CaGeSi3 in R3m was studied in DFT (r2SCAN), where its V/N equals 21.6 A^3/atom. Ag2NiF8 in P-1 was studied in r2SCAN+U, where its V/N equals 13.4 A^3/atom.